According to PBEsol on HSE06 geometries, the Si_B–V_N center in BN (boron nitride) (F-43m, cubic) (charge +1, spin 1/2, about Cs symmetry, nucleus: B with 3 N at 1.52 to 1.55 Å, with the most spin, mean of 2 alike) has an isotropic ¹¹B hyperfine coupling a of 105 MHz, an axial ¹¹B hyperfine coupling b (A∥ = a + 2b) of 19.0 MHz, a quadrupole coupling eQVzz/h of ¹¹B of 0.73 MHz and a net spin on the atom (in its Voronoi cell) of 0.261 electrons.